Simulation summary

Within transition-state theory on r2SCAN+rVV10, the reaction Mg-O + H2O → Mg-OH + H-O of one molecule with one Mg-O bond in amorphous CaMgSi2O6 (at one 1.97 Å bond picked as typical, with the attacked Mg bonded to 6 O, and the leaving O to 1 Si, 1 Mg and 1 Ca at angles of 101° and 129° to the bond) (remark: not checked against measurements; a learned potential made the glass; other bonds change too; the search is unsure in glasses with a metal; the attacked bond doesn't fully break; no tunnelling or back reaction) is found to have a lg r at 400 °C (reaction frequency r per bond in s⁻¹, gas uptake equilibrated at 1 bar) of 2.3 and a lg r at 900 °C (reaction frequency r per bond in s⁻¹, gas uptake equilibrated at 1 bar) of 3.5.
The reaction Si-H + H2 → Si-H + H2 of one molecule with one Si-H bond in hydrogenated amorphous silicon (a-Si:H) containing 10% hydrogen (H12Si108 supercell) (at one 1.5 Å bond picked as typical, with the attacked Si bonded to H at 1.50, Si at 2.38, Si at 2.39 and Si at 2.41 Å, and the leaving H to 1 Si) was studied in transition-state theory on r2SCAN+rVV10 (remark: not checked against measurements; a learned potential made the glass; other bonds change too; some cells of the glass have a lower form; may be several orders of magnitude too high; no tunnelling or back reaction), where its lg r at 25 °C (reaction frequency r per bond in s⁻¹, gas uptake equilibrated at 1 bar) equals -34.8.